We ran DFT-r2SCAN on La2Cu2In [P4/mbm] and found that its real relative permittivity (n² − k²) at 633 nm is -1.1 and its imaginary dielectric function ε2(633 nm) is 16.
We ran DFT-r2SCAN on Ba2AuGe3 (barium gold germanide) [P-6m2, No. 187] and found that its real relative permittivity (n² − k²) at 633 nm is -3.1 and its imaginary dielectric function ε2(633 nm) is 14.
When La2ScMg5 [I4/mmm] is calculated with DFT-r2SCAN, the real relative permittivity (n² − k²) at 633 nm is -7.3 and the imaginary dielectric function ε2(633 nm) is 20.
When Y5SnSe4 (yttrium tin selenide) [I4/m, No. 87] is calculated with r²SCAN+rVV10, the real relative permittivity (n² − k²) at 633 nm is 3.7 and the imaginary dielectric function ε2(633 nm) is 5.1.
When BaCu3Si2 (barium copper silicide) [C2/m, No. 12] is calculated with DFT-r2SCAN, the real relative permittivity (n² − k²) at 633 nm is -2.5 and the imaginary dielectric function ε2(633 nm) is 13.
We ran DFT-r2SCAN on FeCo5 [P4/mmm] and found that its real relative permittivity (n² − k²) at 633 nm is -8.8 and its imaginary dielectric function ε2(633 nm) is 23.
When Pt2AgIn2 intermetallic [P4/mbm, No. 127] is calculated with DFT-r2SCAN, the real relative permittivity (n² − k²) at 633 nm is -9.7 and the imaginary dielectric function ε2(633 nm) is 20.
We ran DFT-r2SCAN on Mg4Pd5Au intermetallic [P4/mmm, No. 123] and found that its real relative permittivity (n² − k²) at 633 nm is -9.7 and its imaginary dielectric function ε2(633 nm) is 13.
We ran DFT-r2SCAN on YScPdPt intermetallic [Amm2, No. 38] and found that its real relative permittivity (n² − k²) at 633 nm is -0.95 and its imaginary dielectric function ε2(633 nm) is 16.
We ran DFT-r2SCAN on SrIrZnGa2 intermetallic [P4/mmm, No. 123] and found that its real relative permittivity (n² − k²) at 633 nm is 13 and its imaginary dielectric function ε2(633 nm) is 10.
When TiTa2Nb2B6 (titanium tantalum niobium boride) [Cmmm, No. 65] is calculated with DFT-r2SCAN, the real relative permittivity (n² − k²) at 633 nm is 0.56 and the imaginary dielectric function ε2(633 nm) is 20.
We ran DFT-r2SCAN on Mg2WRh5B2 [P4/mbm] and found that its real relative permittivity (n² − k²) at 633 nm is 4.4 and its imaginary dielectric function ε2(633 nm) is 16.